First-principles data

crystal & symmetry & system & functional & remark & result \\
\hline
O at an interstitial site in amorphous In-Ga-Zn oxide (In:Ga:Zn = 1:4:1 at. ratio) & - & site hosting a peroxo group at defect charge 0, one O having Ga neighbors at 1.92 and 1.95 Å, its partner Ga at 2.03 Å and Zn at 2.06 Å & HSE06 & a learned potential made the glass; not checked against measurements, and a related check on crystals missed; a single hole may be bound too weakly; one site in one model; includes a lasting rearrangement of the glass & effective electron–electron correlation energy U -0.82 eV \\
orthorhombic Rh2Si & No. 62 & Co2Si-type phase, lattice parameters b < a < c, shear deformation in the (010)[001] system with relaxation of the other stresses & r2SCAN & - & true (Cauchy) shear stress when sheared by 1.4% 1.35 GPa; true (Cauchy) shear stress when sheared by 3.5% 3.32 GPa; true (Cauchy) shear stress when sheared by 7% 6.28 GPa; true (Cauchy) shear stress when sheared by 10.5% 8.42 GPa; true (Cauchy) shear stress when sheared by 12.2% 9.01 GPa; true (Cauchy) shear stress when sheared by 14% 9.04 GPa \\
α-Al2O3 & - & Ge_Al-La_Al associate, charge 0, spin 1/2, about C1 symmetry, nucleus: O with 3 Al at 1.82 to 1.97 Å and 1 Ge at 1.96 Å, 1.96 Å from the atom with the most spin & HSE06 & this charge is never the stable one & oxygen-17 hyperfine interaction tensor eigenvalue closest to zero -94.9 MHz; intermediate-magnitude principal value of the ¹⁷O hyperfine tensor -95.2 MHz; principal component of A(¹⁷O) with the largest absolute value -152 MHz; core-polarization contribution to the ¹⁷O isotropic hyperfine coupling constant 14.0 MHz \\
Ge(100)-(2×1), with one H on each dimer atom & - & etch step (*Ge)2(*GeH)Ge(OH) + HF(g) → (*Ge)(*GeH)GeF(OH) + *GeH (HF breaking the Ge-Ge back bond), 1.28 nm² cell & HSE06-D3(BJ)//r²SCAN+rVV10 & r2SCAN+rVV10 missed its lab check on barriers & activation barrier relative to the adsorbed reactants 1.98 eV; barrier height relative to the separated reactants 1.38 eV; reverse barrier height 1.15 eV \\
the reaction HCOOH* → HCO* + OH* on Ru(0001) precovered with 1.3 (Cp) per nm² & - & 1.59 nm² cell & r²SCAN+rVV10//rev-vdW-DF2 & the same calculation in rev-vdW-DF2 missed its lab check on clean surfaces' barriers; the clean surface's cell may differ in width & change in apparent activation energy relative to the clean surface, both measured from the gas phase -0.04 eV \\
gallium zinc oxide (amorphous, 2 Ga per 1 Zn) & - & O atom (bonded to 1 Ga and 2 Zn; to 2 Ga and 2 Zn without the defect; 2.35 Å from the defect) at an O vacancy (charge +2; the missing O was bonded to 2 Ga and 2 Zn; nearest metals Ga at 2.1 Å, Zn at 2.2 Å, Ga at 2.4 Å, Ga at 3.5 Å and Zn at 3.5 Å) & r2SCAN & such values missed their lab check; a learned potential made the glass; includes a lasting rearrangement of the glass; the sign means little, as η is near 1 & nuclear quadrupole coupling constant C_Q of ¹⁷O 4.06 MHz; η (EFG) 0.99 \\
CH2CC adsorbed on Hf/N-terminated HfN(100) & - & - & rev-vdW-DF2 & this method missed its lab check & E_f (vs. CH4(g), H2(g)) 3.85 eV \\
1T-HfS2 & P-3m1 & Pd on Hf's site & r²SCAN+rVV10 with HSE06 band edges & a lower state may be missing; such peaks were too low in GaN & free-to-bound emission peak (radiative hole capture, initial q = -1) 0.66 eV \\
In2O3 in the amorphous phase & - & O atom (bonded to 3 In; to 4 In without the defect; 1.66 Å from the defect) at an O vacancy (charge +2; the missing O was bonded to 3 In; nearest metals In at 2.3 Å, In at 2.4 Å, In at 3.3 Å, In at 3.4 Å and In at 4.0 Å) & HSE06 on r²SCAN geometries & such values missed their lab check; a learned potential made the glass; includes a lasting rearrangement of the glass & nuclear quadrupole coupling constant C_Q of ¹⁷O 5.40 MHz \\
Pt on Si's site near the interface of Si3N4 on Si(001) & - & 3.9 Å into the Si from interface 1 & HSE06 & one site in one model & thermodynamic transition level ε(+1/0) relative to the Si valence band maximum 0.02 eV; thermodynamic transition level ε(0/-1) relative to the Si valence band maximum 0.91 eV \\
zircon-type ZrSiO4 & - & H_i-H_i associate, charge -1, spin 1/2, about C1 symmetry, nucleus: Si with 4 O at 1.61 to 1.64 Å, 3.69 Å from the atom with the most spin & DD-PBE0 on HSE06 geometries & this charge is never the stable one; the isotropic part lacks core polarization & ²⁹Si isotropic hf coupling (A_xx + A_yy + A_zz)/3 -2.34 MHz; b(²⁹Si) (A∥ = a + 2b) -0.61 MHz \\
amorphous indium gallium zinc oxide with an atomic ratio of In:Ga:Zn = 5:1:3 & - & H atom (neighbours Zn at 1.62 Å (which has 3 O), Zn at 1.68 Å (3 O); nearest O at 2.51 and 2.55 Å) at an O vacancy holding one H (charge 0; as H on metal; the missing O was bonded to 1 Ga and 2 Zn; nearest metals Zn at 1.6 Å, Zn at 2.0 Å, Ga at 2.3 Å, In at 3.1 Å and Ga at 3.4 Å) & HSE06 on r²SCAN geometries & a learned potential made the glass; it may ionize in a larger cell; this form is never the stable one in HSE06 & spin-up minus spin-down s-electron count in the atomic PAW sphere 0.003 electrons \\
polar orthorhombic Hf0.5Zr0.5O2(111) thin film (space group Pca2_1) with rhodium (111) top and bottom electrodes shorted together & - & cation-ordered monodomain film of 10 cation layers, fcc Rh electrodes strained to the film lattice, sharp interfaces, P relative to cubic fluorite, layer index increasing along P & r²SCAN+rVV10 & not checked against measurements & out-of-plane polar shift between the cation and anion sublattices at cation layer 7 0.17 Å; out-of-plane polar shift between the cation and anion sublattices at cation layer 8 0.17 Å; out-of-plane polar shift between the cation and anion sublattices at cation layer 9 0.17 Å; out-of-plane polar shift between the cation and anion sublattices at cation layer 10 0.23 Å \\
wurtzite AlN & - & Tc_Al defect, spin magnetic moments of 4 and 5 μB in charge states 0 and -1, respectively, metastable in charge state 0 & r2SCAN & - & ΔQ (0/-1) 2.06 amu^½ Å; maximum atomic displacement between charge states 0 and -1 0.26 Å \\
bare (111)-oriented Ir & - & band of the Ir-C stretch of CH2 bonded to C and Ir (one mode per cell) at the reacting site before the step Et* + H* → C2H6 (earlier: C2H6 dissociates at a bond to H), simulation cell of 1.0 nm² & PBEsol & - & ⟨d⟩ of the stretching bonds 2.119 Å \\
the aqueous cleavage of the Si-O bond of Si(CH3)2(OH)-OSiH3 (a cluster model of a low-k organosilicate) by HF2⁻ with NH4⁺ & - & 3 further explicit waters, etchant at 1 mol/L, its parts already together, associative path & ωB97M-V/SMD//B3LYP-D4 & this method missed its lab check & Gibbs energy of activation at 25 °C taken as the largest increase from the reactants or any preceding minimum 73.0 kJ mol⁻¹; log10 of the pseudo-first-order Eyring rate constant per bond in s⁻¹ at 25 °C and 1 mol/L preassociated etchant 0.0 \\